Calculated properties

binary-encounter-Bethe (BEB) theory on G0W0 levels//ωB97X-D3(BJ) run on gaseous TiF4(NH3), name: amminetetrafluorotitanium (remark: not checked against measurements) finished: total cross section for ionization by electron impact at 200 eV = 9.93 Å², total cross section for ionization by electron impact at 500 eV = 6.50 Å², total cross section for ionization by electron impact at 1000 eV = 4.12 Å²